Computed values

Task: estimate the a mean-field microkinetic model on optB88-vdW//rev-vdW-DF2 (worse than guessing on published processes) result for Rh thermal ALD on Rh(111) (precursor: Rh(C5H4Et)(CO)2, reactant: CH3CH(CH3)OH) (doses: 10 Pa for 2 s then 100 Pa for 10 s, with 5 s purges) (remark: this model missed its lab check; the model has no sink for the precursor's carbon, so any that stays limits growth; no growth of Rh, with solid C favoured; that may be false, as this functional puts deposition too far uphill; not yet steady).
Answer: net number of Rh atoms deposited per unit area per cycle at 100 °C 0.013 atoms/nm²

Q: What does a mean-field microkinetic model on rev-vdW-DF2 (worse than guessing on published processes) give for the Rh(CH2CHCH2)3/Si3H8 thermal ALD process for RhSi on Si-terminated RhSi(011) (MnP type, b < a < c setting) (doses: 10 Pa for 2 s then 100 Pa for 10 s, with 5 s purges) (remark: this model missed its lab check; growth from the precursor alone may be false; the precursor already loosens a ligand as it lands; the model has no sink for the precursor's carbon, so any that stays limits growth; self-limited growth)?
A: The net number of Rh atoms deposited per unit area per cycle at 300 °C is 3.2 atoms/nm² and the net number of Si atoms deposited per unit area per cycle at 300 °C is 4.3 atoms/nm².